reduced-density amorphous InGaZnO4 (ρ = 5.24 g cm⁻³), In atom (bonded to 5 O; to 6 O without the defect; 3.52 Å from the defect) at an O vacancy (charge 0; the missing O was bonded to 1 Ga and 2 Zn; nearest metals Ga at 1.4 Å, Zn at 1.6 Å, Zn at 2.4 Å, Zn at 3.2 Å and In at 3.5 Å)
functional: r2SCAN
remark: not checked against measurements; a learned potential made the glass; with the core hole its sign may differ
initial-state In 1s binding energy relative to the average for indium in the defect-free film: 0.32 eV
initial-state chemical shift of the In 1s XPS binding energy from the same atom's defect-free value: -0.18 eV